Calculated properties

InGaZnO₄ (amorphous, low density, 5.53 g/cm³), O atom (bonded to 1 In, 1 Ga and 1 Zn; to 2 In and 1 Ga without the defect; 2.86 Å from the defect) at an O vacancy holding one H (charge -1; as H on metal; the missing O was bonded to 1 In, 1 Ga and 1 Zn; nearest metals Ga at 1.8 Å, Zn at 1.9 Å, In at 2.6 Å, Ga at 2.8 Å and Ga at 3.4 Å) by HSE06 on r2SCAN geometries (remark: such values missed their lab check; a learned potential made the glass; metals trap two of the electrons, and in HSE06 such forms are almost never as stable as charge +1) -> C_Q(¹⁷O) 3.84 MHz